1. Ru₄Ni (space group No. 87): r²SCAN calculated band-gap energy 0.00 eV